Q: What does r2SCAN give for a Ga atom (bonded to 5 O at 1.83 to 1.99 Å) in In-Ga-Zn oxide (amorphous, 1:2:1 metal atomic ratio) (no defects, quench #1) (remark: such values missed their lab check; a learned potential made the glass)?
A: The quadrupole coupling C_Q of ⁷¹Ga is 8.2 MHz and the field-gradient asymmetry η is 0.38.

Task: estimate the HSE06 on r2SCAN geometries result for a Ga atom (bonded to 4 O; 2.96 Å from the defect) at interstitial H (charge +1; as a hydroxyl; nearest metals Zn at 2.4 Å, In at 2.5 Å, Zn at 2.6 Å, In at 2.7 Å and Ga at 3.0 Å) in amorphous In-Ga-Zn oxide (In:Ga:Zn = 4:2:3) (remark: such values missed their lab check; a learned potential made the glass; the sign means little, as η is near 1).
Answer: quadrupole coupling C_Q of ⁷¹Ga 13.5 MHz

Q: What does HSE06 on r2SCAN geometries give for a Ga atom (with a share of the trapped electrons; neighbours O at 1.83, 1.89 and 1.90 Å; nearest metal Zn at 2.60 Å; 1.55 Å from the defect) at an O vacancy (charge 0; the missing O was bonded to 1 Ga and 2 Zn; nearest metals Ga at 1.6 Å, Zn at 1.6 Å, Zn at 1.7 Å, Zn at 3.2 Å and Ga at 3.3 Å) in amorphous Ga-Zn oxide (Ga:Zn = 1:5) (remark: such values missed their lab check; a learned potential made the glass)?
A: The quadrupole coupling C_Q of ⁷¹Ga is -16.1 MHz and the field-gradient asymmetry η is 0.06.

Task: estimate the r2SCAN with semicore states result for a Ga atom (bonded to 4 O at 1.81 to 1.88 Å) in amorphous InGaZnO4 (no defects, quench #8) (remark: such values missed their lab check; a learned potential made the glass).
Answer: quadrupole coupling C_Q of ⁷¹Ga -15.2 MHz